DFT results

[r²SCAN] Ce2Co3Ge5 (Ibam): largest atomic moment = 1.16 μB, magnetisation = 0.00 T, size of the spin polarisation at Fermi level = 56 %
[r²SCAN] hexagonal AuMg2Dy2Ge3 (#194) (remark: 4f moments left out): net moment = 0.00 μB per atom
[r²SCAN] monoclinic Co3WB4 (#6): largest atomic moment = 0.85 μB, magnetisation = 0.00 T, size of the spin polarisation at Fermi level = 0.0 %, lead of parallel spins over the best other order = -12.4 meV per magnetic atom
[HSE06] tetragonal KSb4F13 (#87): calculated band gap = 6.05 eV